First-principles data

## α-manganese monosulfide, at 3 GPa
DFT (LDA) results
remark: not the ground state
computed Eg: 0.00 eV

## trigonal GeSi5 (space group P3m1, trigonal)
DFT (LDA) results
computed Eg: 0.45 eV

## cubic perovskite BZO, +1.6% equibiaxial strain in (110)
DFT-PBE results
computed Eg: 2.94 eV
experimental value: unstrained BaZrO3 (cubic perovskite, Pm-3m): band gap = 5.3 eV

## orthorhombic LuAgSe2 (space group P2_12_12_1, orthorhombic)
HSE06@PBE results
computed Eg: 2.20 eV

## trigonal Cd2BeS2Se (space group P3m1, trigonal)
PBE0@PBE results
computed Eg: 2.57 eV

## orthorhombic CaMgAsI (space group Pmm2, orthorhombic)
HSE06@PBE results
computed Eg: 1.79 eV

## monoclinic Ga3AlP4 (space group Cm, monoclinic)
HSE06@PBE results
computed Eg: 2.27 eV

## cubic Sr2TiSnO6 (space group Fm-3m, cubic), +2% equibiaxial strain in (001)
DFT-PBE results
computed Eg: 3.05 eV